When a surface Si atom (bonded to 3 Si, and to O of the adsorbate; 0.3 Å below the adsorbate-free surface's top heavy atom) beside intact adsorbed AlMe2(OiPr) on bare Si(100) in the p(2×2) buckled-dimer reconstruction (coverage 0.85 per nm²) is calculated with PBEsol ΔSCF on r2SCAN+rVV10 geometries (remark: its lab check passed, but had no case like this; at best metastable, as a reacted form is lower), the silicon 2p3/2 ionisation energy referred to the adsorbate-free surface's vacuum level after calibration against a single measured line is 105.14 eV and the ΔEB(Si 2p3/2) relative to the substrate line is 0.80 eV.